When a (010)-oriented surface of monoclinic Ga3 Pd1 Sn1 (P21/m, monoclinic) (slab thickness = 7.8 Å) is calculated with DFT (PBEsol), the WF is 4.28 eV.

We ran HSE06 hybrid DFT on a (001)-oriented surface of monoclinic In2 Mg1 (C2/c, monoclinic) (slab thickness = 6.9 Å) (remark: doubtful) and found that its WF is 3.98 eV.

We ran r2SCAN meta-GGA on a (001) film of Ag4 Cu1 (parent-cubic {111} orientation, with a thickness of about 9 Å) and found that its WF is 4.51 eV.

When a (110)-oriented surface of tetragonal Au1 In3 Zr4 (P4/mmm, tetragonal) (slab thickness = 4.4 Å) is calculated with HSE06 hybrid DFT, the WF is 3.99 eV.

When a (101) film of O1 Sc2 (ca. 12 Å thick) is calculated with r2SCAN meta-GGA, the WF is 3.11 eV.

When a (100)-oriented surface of tetragonal Al1 Ge1 Sc1 (P4/nmm, tetragonal) (slab thickness = 11.6 Å) is calculated with r2SCAN meta-GGA, the WF is 3.85 eV.

When a (110)-oriented surface of cubic Cu1 Mg1 Rh1 Sn1 (F-43m, cubic) (slab thickness = 11.1 Å) is calculated with DFT (PBEsol), the WF is 4.24 eV.

We ran HSE06 hybrid DFT on a (110)-oriented surface of tetragonal Al2 Ca4 N1 (I41/amd, tetragonal) (slab thickness = 5.1 Å) and found that its WF is 2.41 eV.

When a (10-11)-oriented surface of hexagonal Ca1 Mg6 Zn6 (P6/mmm, hexagonal) (slab thickness = 12.6 Å) is calculated with r2SCAN+D3(BJ)-ATM, the WF is 3.86 eV.

We ran r2SCAN meta-GGA on a (10-10)-oriented surface of rhombohedral Fe2 Ni1 Pt1 (R-3m, rhombohedral) (slab thickness = 6.8 Å) and found that its WF is 4.73 eV.

When a (10-10)-oriented surface of hexagonal Al3 Co1 Nb2 (P63/mmc, hexagonal) (slab thickness = 8.9 Å) is calculated with r2SCAN meta-GGA, the WF is 3.97 eV.

When a (001)-oriented surface of monoclinic S2 Se2 V5 (C2/m, monoclinic) (slab thickness = 6.4 Å) is calculated with DFT-LDA (remark: doubtful), the WF is 3.93 eV.

When a (10-11)-oriented surface of rhombohedral Fe3 Ga2 (R-3m, rhombohedral) (slab thickness = 8.3 Å) is calculated with DFT (PBEsol), the WF is 4.44 eV.

We ran r2SCAN meta-GGA on V substituting for Ta (13-fold site) in a sheet of Ta2S (12.5% V) (remark: doubtful) and found that its WF is 4.04 eV.

We ran DFT (PBEsol) on the (11-20) surface of HfZrTi2N4 (R-3m) (6.2 Å film) and found that its WF is 3.12 eV.

When a (101)-oriented surface of tetragonal In6 Y1 (P4/nbm, tetragonal) (slab thickness = 7.7 Å) is calculated with TASK, the WF is 3.99 eV.

When the (10-10) surface of Sc2Co3Si (P63/mmc) (12.9 Å film) is calculated with DFT (PBEsol), the WF is 3.62 eV.

We ran N12 on a (101)-oriented surface of tetragonal Cu1 Sb2 U1 (P4/nmm, tetragonal) (slab thickness = 11.7 Å) and found that its WF is 4.05 eV.

We ran mTASK on the (100) surface of CaIn2Ga2 (I4/mmm) (6.8 Å film) and found that its WF is 3.80 eV.

We ran DFT (PBEsol) on a (11-20) film of C1 Ta1 Ti1 Zn1 (ca. 9 Å thick, in the ordered crystal's own setting, outermost Ti sites occupied by Zr) and found that its WF is 3.04 eV.

We ran r2SCAN meta-GGA on a (10-11)-oriented surface of hexagonal Ta1 Ti2 (P6/mmm, hexagonal) (slab thickness = 11.3 Å) (remark: doubtful: a label or description may not fit the structure that was computed) and found that its WF is 4.46 eV.

When a (100) film of CaZn2Al2 (about 8 Å thick, with Si for the outermost Al) is calculated with DFT-LDA, the WF is 4.08 eV.

When the (110) surface of Ag9Cu (P4/mmm) (8.1 Å film) is calculated with r2SCAN meta-GGA, the WF is 4.22 eV.

We ran r2SCAN+D3(BJ) on a sheet of Pd5 Sn1 Te2 and found that its WF is 4.45 eV.

When a (010)-oriented surface of orthorhombic Ga3 Pt1 Ru2 (Cmmm, orthorhombic) (slab thickness = 12.7 Å) is calculated with DFT (PBEsol), the WF is 4.83 eV.

When a (101)-oriented surface of tetragonal Mg5 Y1 (P4/mmm, tetragonal) (slab thickness = 10.0 Å) is calculated with r2SCAN+D3(BJ), the WF is 3.65 eV.

When a (100)-oriented surface of tetragonal Al1 Ba1 Si2 Zn1 (I-4m2, tetragonal) (slab thickness = 8.9 Å) is calculated with HSEsol, the WF is 3.46 eV.

When a (100)-oriented surface of tetragonal Pd1 Ta1 (P4/nmm, tetragonal) (slab thickness = 6.6 Å) is calculated with r2SCAN meta-GGA, the WF is 3.97 eV.

We ran r2SCAN+D3(BJ) on a sheet of monoclinic S1 Te1 Ti1 (P2/m, monoclinic) (number of layers: 4) and found that its WF is 5.19 eV.

When a (001)-oriented surface of monoclinic La2 Rh2 Zn1 (C2/c, monoclinic) (slab thickness = 3.8 Å) is calculated with HISS, the WF is 2.80 eV.

When a (110)-oriented surface of tetragonal Pd1 Rh3 (P4/mmm, tetragonal) (slab thickness = 7.6 Å) is calculated with BLYP, the WF is 4.86 eV.

We ran HSE06 hybrid DFT on a (100) film of MnCoSn4 (about 10 Å thick, with In for the outermost Sn) (remark: doubtful) and found that its WF is 3.93 eV.